{"compound": "hcp Ni", "space_group": "P63/mmc", "system": "(10-10) surface, 8.6 Å film", "method": "r2SCAN meta-GGA", "electron work function [eV]": 4.74, "measured": "Ni (phase not stated): work function 5.15 eV (clean surface in vacuum)"}
{"compound": "(010)-oriented ordered Hf0.5Ti0.5Ge surface", "space_group": "#38", "system": "3.8 Å film", "method": "DFT-LDA", "electron work function [eV]": 4.06}
{"compound": "(11-20)-oriented CoPdOSe surface", "space_group": "#160", "system": "6.3 Å film", "method": "DFT (PBE)", "electron work function [eV]": 4.97}
{"compound": "(010)-oriented ordered TaAs0.5P0.5 surface", "space_group": "#44", "system": "8.5 Å film", "method": "DFT (PBEsol)", "electron work function [eV]": 4.76}
{"compound": "(010)-oriented W3GeSi5 surface", "space_group": "#42", "system": "20.7 Å film", "method": "DFT (PBE)", "electron work function [eV]": 4.33}
{"compound": "Au", "system": "thin (111)-oriented layer, about 12 Å thick, with Ag for the outermost Au", "method": "BLYP", "electron work function [eV]": 4.58}
{"compound": "Co", "space_group": "Fm-3m", "system": "(111) surface, 16.2 Å film", "method": "DFT (PBE)", "electron work function [eV]": 5.00, "measured": "Co (fcc, Fm-3m): work function 5 eV"}
{"compound": "(100)-oriented CuAl surface", "space_group": "#12", "system": "4.3 Å film", "method": "DFT (PBE)", "electron work function [eV]": 4.41}